[PBE+D3] gamma-GaSe, atomically thin sheet, 3-layer: ionization energy = 5.31 eV; vs experiment: GaSe (phase not stated): ionisation energy 5.4 eV
[r2SCAN meta-GGA] Ti4TeS3 (P-6m2, no. 187), W_Ti (3-fold site), 25% W doping: density of states within about 0.4 eV of the Fermi level = 0.760 states/eV per atom
[DFT (PBEsol)] L21 LuCu2In (110), film 9.1 angstroms in thickness: density of states within about 0.2 eV of the Fermi level = 0.501 states/eV per atom
[PBE+D3] Sr2CuO2I2 (I4/mmm), sheet, 2 layers (remark: doubtful): density of states within about 0.2 eV of the Fermi level = 0.145 states/eV per atom
[rev-vdW-DF2] NiSnO2Cl2 (Pmm2, no. 25): largest spin moment on one atom = 1.503 μB
[DFT (PBEsol)] ilmenite-type LiNbO3, neutral H_i, 40 atoms/cell: net spin moment of the cell = 1 μB, largest spin moment on one atom = 0.191 μB
[DFT (PBEsol)] MgTe, (110) film, about 12 Å thick, with S for the outermost Te: ionization energy = 4.35 eV
[DFT (PBEsol)] Hf3Zr2N5 (C2/m), neutral Zr vacancy, 30-atom cell, from the pure elements (remark: doubtful): formation energy = 3.08 eV
[DFT (PBEsol)] HfO2 (001) (Pbca, no. 61), film 10.1 angstroms in thickness: surface energy = 1.84 J/m2
[DFT (PBE)] PdAl, (110) film, about 9 Å thick, with Mg for the outermost Al: work function = 3.68 eV
[DFT (PBEsol)] AlB2P3 (I-4m2): volume = 14.2 Å³/atom
[DFT (PBEsol)] ZrTaC2 (R-3m, no. 166): density of states within about 0.2 eV of the Fermi level = 0.281 states/eV per atom, mean Fermi velocity = 7.288 10⁵ m/s